Calculated properties

Task: estimate the HSE06 result for tetragonal SnY4N5 (I4/m, No. 87) (remark: doubtful: it includes the strain energy of another functional's geometry).
Answer: heat of formation -1.4 eV atom⁻¹

Q: What does PBEsol give for monoclinic ordered TaSnS3Te0.5Se0.5 (Cm, No. 8)?
A: The V/N is 24 Å³ per atom.

Task: estimate the AK13 result for r-BN (+3% shear strain between [1-100] and [11-20]) (remark: doubtful).
Answer: hole eff. mass (directional harmonic avg.) 1.100 m₀

Task: estimate the PBEsol result for orthorhombic Si2CSn (Ama2, No. 40).
Answer: density of electronic states g(E) within roughly 0.2 eV on either side of the Fermi level 0.300 states/eV per atom

Task: estimate the OFR2 result for IrCoNi4Al6 (I4mm).
Answer: density of electronic states g(E) within roughly 0.4 eV on either side of the Fermi level 0.489 states/eV per atom

Q: What does HSE06 give for Cs2MnBr4 (I4/mmm) (on the lattice of Cs2MnCl4)?
A: The calculated energy band gap is 3.2 eV.

Task: estimate the HISS result for orthorhombic Ni4Pt3Co (Imm2, No. 44) (-1% biaxial strain in the (100) plane) (remark: doubtful: the cells may be in different spin or electronic states, so their differences needn't come from the stated change).
Answer: density of electronic states g(E) within roughly 0.2 eV on either side of the Fermi level 0.249 states/eV per atom, spin polarization P close to the Fermi level -30.74 % and highest spin moment of any atom 2.483 μ_B

Q: What does r²SCAN give for monoclinic ordered Sn2Te2.5S0.5 (C2/m, No. 12)?
A: The V/N is 31 Å³ per atom.

Task: estimate the r²SCAN result for AgCuGa2Te3Se (Pc).
Answer: V/N 28 Å³ per atom

Task: estimate the LDA result for RbBrCl2 (R-3m) (+1% biaxial strain in the (0001) plane).
Answer: electron effective mass 0.89 m₀

Task: estimate the r²SCAN result for tetragonal InCa2 (I4/mmm, No. 139) (remark: doubtful).
Answer: density of electronic states g(E) within roughly 0.2 eV on either side of the Fermi level 0.611 states/eV per atom and ΔE (vs. P-62m phase) 48.19 meV/atom

Q: What does HSE06 give for rhombohedral ordered BeZnS0.5Te1.5 (R3m, No. 160) (+3.38% shear strain between [11-20] and [0001])?
A: The calculated energy band gap is 1.7 eV.

Task: estimate the EAM (force field) result for L12 Ni3Pt (Pm-3m).
Answer: V/N 11 Å³ per atom

Q: What does PET-OMAD-S (machine-learned potential) give for monoclinic WCr3B4 (Pc, No. 7)?
A: The V/N is 9 Å³ per atom.

Q: What does r²SCAN give for orthorhombic Ga2ZnBa (Cmcm, No. 63)?
A: The bulk modulus B is 44 GPa.

Q: What does LDA give for trigonal ordered Zn0.5Mg0.5S0.25Se0.75 (P3m1, No. 156) (remark: doubtful: it includes the strain energy of another functional's geometry)?
A: The heat of formation is -1.0 eV atom⁻¹.